Calculated properties

InSeS (C2/m) by PET-MAD-S 1.6+D3(BJ) (machine-learned potential) → ΔHf -0.7 eV/atom
Hf3In (P63/mmc) by PBEsol → ΔHf -0.2 eV/atom
Mg3Pt4Al (I4/mmm) by BLYP (remark: doubtful: it includes the strain energy of another functional's geometry) → ΔHf -1.0 eV/atom
Ti6Ga2S (Fm-3m) by r2SCAN → ΔHf -0.6 eV/atom
Al2NP (Cm) by PET-OMat-S (machine-learned potential) → ΔHf -0.8 eV/atom
Ti2VAu (P42/mmc) by PBEsol → ΔHf -0.3 eV/atom
CrAl4 (I4/m), spins ferromagnetic by RPA@PBEsol (remark: doubtful: it includes the strain energy of another functional's geometry) → ΔHf -0.1 eV/atom [observed: CrAl4 (ε): formation enthalpy = -85.9 kJ/mol]
BaCa2Sn4 (Immm) by HSE06 → ΔHf -0.6 eV/atom
C18H16Cl2N4O2S2 (P-1) by rVV10 → ΔHf -0.2 eV/atom
ScNiO3 (R-3c) by TM (remark: doubtful: it includes the strain energy of another functional's geometry) → ΔHf -2.2 eV/atom
SrPtPb (P63/mmc) by SCAN+rVV10 (remark: doubtful: it includes the strain energy of another functional's geometry) → ΔHf -0.8 eV/atom
Ni5Cu2 (Immm) by HSE06 (remark: doubtful: it includes the strain energy of another functional's geometry) → ΔHf 0.0 eV/atom